Simulation summary

formula  space group  functional  calculated electronic band gap [eV]
Mn3Ni3GeP2  P-6  LDA  0.00